Compound; System; Functional; Remark; Result
monoclinic (P21/c) HfO2 with Si on 3.12% of the cation sites and uncompensated vacancies on 1.56% of the O sites; stress-free, one quasi-random Hf31SiO63 cell; r2SCAN+rVV10; -; "average effective coordination number of Si 3.0; average bond distance of Si to its bonded neighbors 1.722 Å; average effective coordination number of Hf 6.6; average bond distance of Hf to its bonded neighbors 2.121 Å; average effective coordination number of O 3.3; average bond distance of O to its bonded neighbors 2.108 Å"
monoclinic (P21/c) ZrO2 with Si on 6.25% of the cation sites; clamped to the polar phase's (001) plane at +3% biaxial strain, in its own lowest orientation, one quasi-random Zr30Si2O64 cell; r2SCAN+rVV10; -; "average effective coordination number of Si 4.0; average bond distance of Si to its bonded neighbors 1.669 Å; average effective coordination number of Zr 6.4; average bond distance of Zr to its bonded neighbors 2.140 Å; average effective coordination number of O 3.0; average bond distance of O to its bonded neighbors 2.085 Å"
P21/c HfO2 with 6.25% of the cations replaced by Si and 6.25% by Ce; cell and ions relaxed to zero stress, single Hf28Si2Ce2O64 SQS cell; r2SCAN+rVV10; -; "average effective coordination number of Si 4.4; average bond distance of Si to its bonded neighbors 1.717 Å; average effective coordination number of Hf 6.4; average bond distance of Hf to its bonded neighbors 2.116 Å; average effective coordination number of Ce 6.4; average bond distance of Ce to its bonded neighbors 2.245 Å"
antipolar orthorhombic (Pbca) HfO2 with Si on 6.25% of cation sites and uncompensated O vacancies on 1.56% of O sites; cell and ions relaxed to zero stress, single Hf30Si2O63 SQS cell; r2SCAN+rVV10; -; "average effective coordination number of Si 3.7; average bond distance of Si to its bonded neighbors 1.770 Å; average effective coordination number of Hf 6.7; average bond distance of Hf to its bonded neighbors 2.128 Å; average effective coordination number of O 3.2; average bond distance of O to its bonded neighbors 2.095 Å"
P21/c HfO2 with 6.25% of the cations replaced by Si; εxx = εyy = -3% referred to the polar phase's (111) plane, this phase's own lowest-energy orientation, one SQS realization, Hf30Si2O64; r2SCAN+rVV10; the monoclinic phase is strongly distorted; "average effective coordination number of Si 4.9; average bond distance of Si to its bonded neighbors 1.737 Å; average effective coordination number of Hf 6.3; average bond distance of Hf to its bonded neighbors 2.101 Å; average effective coordination number of O 3.0; average bond distance of O to its bonded neighbors 2.061 Å"
rutile TiO2/SiO2 (110) superlattice; 2 and 2 cation planes in turn, stress-free, space group Pmma; r2SCAN+rVV10; not checked against measurements; "effective CN of Si atoms 5.9; largest deviation of Si from its ideal lattice site 0.11 Å; largest deviation of O from its ideal lattice site 0.21 Å"
ZrO2 in the tetragonal P42/nmc phase with 6.25% silicon and 6.25% tin substitution on the cation sublattice; cell and ions relaxed to zero stress, single Zr28Si2Sn2O64 SQS cell; r2SCAN+rVV10; the tetragonal cell is distorted, and is tetragonal only on average; "average effective coordination number of Si 4.0; average bond distance of Si to its bonded neighbors 1.663 Å; average effective coordination number of Zr 6.2; average bond distance of Zr to its bonded neighbors 2.132 Å; average effective coordination number of Sn 6.3; average bond distance of Sn to its bonded neighbors 2.094 Å"
monoclinic (P21/c) ZrO2 with Si on 6.25% of the cation sites; stress-free, one quasi-random Zr30Si2O64 cell; r2SCAN+rVV10; -; "average effective coordination number of Si 4.0; average bond distance of Si to its bonded neighbors 1.667 Å; average effective coordination number of Zr 6.5; average bond distance of Zr to its bonded neighbors 2.133 Å; average effective coordination number of O 3.1; average bond distance of O to its bonded neighbors 2.077 Å"
P21/c ZrO2 with 6.25% of the cations replaced by Si and 6.25% by Ce; cell and ions relaxed to zero stress, single Zr28Si2Ce2O64 SQS cell; r2SCAN+rVV10; the monoclinic phase is strongly distorted; "average effective coordination number of Si 4.4; average bond distance of Si to its bonded neighbors 1.712 Å; average effective coordination number of Zr 6.4; average bond distance of Zr to its bonded neighbors 2.130 Å; average effective coordination number of Ce 6.5; average bond distance of Ce to its bonded neighbors 2.255 Å"
polar Pca2₁ phase of Hf0.5Zr0.5O2 with 6.25 cat.% Si; (111) film, 0% biaxial strain, one Hf15Zr15Si2O64 SQS; r2SCAN+rVV10; -; "average effective coordination number of Si 4.9; average bond distance of Si to its bonded neighbors 1.737 Å; average effective coordination number of Hf 6.4; average bond distance of Hf to its bonded neighbors 2.116 Å; average effective coordination number of Zr 6.5; average bond distance of Zr to its bonded neighbors 2.132 Å"
a (110) superlattice of rutile TiO2 and SiO2; 2 and 1 cation planes in turn, stress-free, space group Cmcm; r2SCAN+rVV10; "not checked against measurements; functionals give different space groups; one mode may be slightly unstable"; "effective CN of Si atoms 5.5; largest deviation of Si from its ideal lattice site 0.14 Å; largest deviation of O from its ideal lattice site 0.15 Å"
monoclinic (P21/c) Hf0.5Zr0.5O2 with Gd on 6.25% and Si on 3.12% of cation sites and compensating vacancies on 1.56% of O sites; cell and ions relaxed to zero stress, single Zr15Hf14Gd2SiO63 SQS cell; r2SCAN+rVV10; -; "average effective coordination number of Si 3.9; average bond distance of Si to its bonded neighbors 1.670 Å; average effective coordination number of O 3.2; average bond distance of O to its bonded neighbors 2.105 Å"
tetragonal (P42/nmc) Hf0.5Zr0.5O2 with Gd on 12.5% of the cation sites, Si on 6.25% of the cation sites and compensating vacancies on 3.12% of the O sites; stress-free, one quasi-random Hf13Zr13Gd4Si2O62 cell; r2SCAN+rVV10; the tetragonal cell is distorted, and is tetragonal only on average; "average effective coordination number of Si 4.0; average bond distance of Si to its bonded neighbors 1.660 Å; average effective coordination number of O 3.1; average bond distance of O to its bonded neighbors 2.093 Å"
Si-doped anatase TiO2 (1 Si replacing Ti per 16 f.u.); P-4m2 phase, no external stress; r2SCAN+rVV10; not checked against measurements; "effective CN of Si atoms 6; largest deviation of Si from its ideal lattice site 0.00 Å; largest deviation of O from its ideal lattice site 0.20 Å"